* Zr5CuSb3 in P6_3/mcm: r²SCAN bulk modulus 124 GPa
* Y2FePt4Ge3 in P-4m2: r²SCAN states at Fermi level with spin-orbit coupling 0.42 per eV per atom
* V3Cr3Mn2 in Pmmm: r²SCAN elastic constant (C44) 70.4 GPa, elastic constant (C55) 73.5 GPa, elastic constant (C66) 119 GPa
* VPd4Au3 in I4/mmm: r²SCAN bulk modulus 168 GPa
* La2Pd3Al4Ge in P-4m2: r²SCAN states at the Fermi level per eV per atom of its element (La 5d) 0.98, states at the Fermi level per eV per atom of its element (La 4f) 0.083, states at the Fermi level per eV per atom of its element (Pd 4d) 0.20, states at the Fermi level per eV per atom of its element (Al 3p) 0.55, states at the Fermi level per eV per atom of its element (Ge 4s) 0.042, states at the Fermi level per eV per atom of its element (Ge 4p) 0.21
* VO2Te in C2/m: r2SCAN+U+rVV10 interband ε2 (3 eV) 2.8, interband ε2 (5 eV) 3.7
* Rb2LiNbS4 in Fddd: r2SCAN+rVV10 mean Bader charge (Rb) 0.85 e, mean Bader charge (Li) 0.87 e, mean Bader charge (Nb) 1.89 e, mean Bader charge (S) -1.11 e
* La2Cu4Sn3Ge in P-4m2: r²SCAN absorption of a small sphere in water (400 to 700 nm) 16 μm²/μm³, absorption of a small sphere in water (700 to 1350 nm) 7.0 μm²/μm³